Within DFT-HSE06, the Fe(i)–Al(Si) pair in Si (charge +1, spin 2, about Cs symmetry, nucleus: Si with 4 Si at 2.36 to 2.40 Å and 1 Fe at 2.90 Å, 2.9 Å from the atom with the most spin, mean of 2 alike) is found to have a net spin on the atom (in its Voronoi cell) of 0.006 electrons, a net s spin on the atom (in its PAW sphere) of 0.002 electrons, a net p spin on the atom (in its PAW sphere) of 0.002 electrons and a net d spin on the atom (in its PAW sphere) of 0.002 electrons.